First-principles data

(10-11)-oriented hexagonal Ba1 Ga3 surface in P6_3/mmc, no. 194, 14.5 Å film
functional: r²SCAN
vacuum work function: 3.57 eV

trigonal Cr1 Mo2 in P-3m1, no. 164
functional: r²SCAN
lattice parameter along the a axis: 4.315 Å
lattice constant c: 2.667 Å